At the r²SCAN level, GaZnPdSr (No. 160) shows a real part of the dielectric function at 633 nm of -8.9 and an absorptive part ε_2 of the complex permittivity for 633 nm light of 8.0. According to r²SCAN, IrSc6P2 (No. 189) has a total DOS at the Fermi energy calculated with SOC of 0.56 per eV per atom and an atomisation energy per atom including spin-orbit effects of 5.17 eV/atom. According to r²SCAN, BiCa5 (No. 65) has a spectral position of the reflectivity minimum of 440 nm and a reflectance at the dip minimum of 39 %. At the r²SCAN shifted to the HSE06 gap with spin–orbit coupling level, BiBa3Sb (No. 14) shows a refractive index n for 589 nm light polarised at 25° to the c axis of 3.11, a n(589 nm) at 35° from the a axis of 3.20 and a refractive index n along [010] at λ = 589 nm of 3.16. At the r²SCAN level, PtRhLaCa (No. 38) shows a real part of the dielectric function at 633 nm of 2.4 and an absorptive part ε_2 of the complex permittivity for 633 nm light of 22. According to r²SCAN, AgPu4O12 (C2/m) has a theoretical E_g^SOC of 0.00 eV. According to r²SCAN+rVV10, Tm2NdNa3Se6 (No. 12) has a b-axis hole mass m_h,b of 0.60 m₀, a hole effective mass along a of 0.60 m₀ and a m_h* (⊥ ab plane) of 2.4 m₀. At the r²SCAN level, ZrRh2Ir (P4/mmm) shows an imaginary part of the interband dielectric function at 3 eV of 21 and an imaginary part of the interband dielectric function at 5 eV of 11. At the r²SCAN+rVV10 level, Zn2La5N2 (No. 46) shows a lanthanum 5d occupation number per atom of 2.0, a La 5d-band center vs. E_F (occupied states) of -1.70 eV, a lanthanum 4f occupation number per atom of 0.2, a La 4f-band center vs. E_F (occupied states) of -1.88 eV, a zinc 3d occupation number per atom of 9.9 and a Zn 3d-band center vs. E_F (occupied states) of -7.08 eV. According to r²SCAN, IrFeMnTa (No. 216) has a bare intraband plasma frequency ħω_p of 3.03 eV, an energy of the lowest plasmon mode of 16.01 eV, a total solar absorptance of an opaque surface of 43 %, a T_vis of a 10 nm film of 15 % and an average imaginary part of the interband relative permittivity (800–2500 nm) of 36. According to r²SCAN+U, Mn(HF2)2 (Fddd) has a mean Mn Bader volume of 9.6 Å3, a mean H Bader volume of 0.8 Å3 and a mean F Bader volume of 13.4 Å3. At the r²SCAN+rVV10 level, K2RbTeF (No. 123) shows an effective hole mass parallel to the ab plane of 0.84 m₀ and a m_h* (∥ c) of 5.5 m₀.